First-principles data

Rb$_3$Cu$_2$MgBr$_9$ in P-3m1 | r2SCAN+rVV10 | calculated least direct gap 0.09 eV
Mg$_2$PtGaO$_6$ in R3 | HSE06 | calculated least direct gap 0.59 eV